Calculations on NaAgAlF$_6$ (P4$_2$nm) with r2SCAN yield a volume of 12 Å³ per atom.

With r2SCAN, we obtain for the 193Ir Mössbauer spectrum of Sc3Ir2PdSn3 (P-62m) an isomer shift against Ir metal (Ir) of 0.26 mm/s.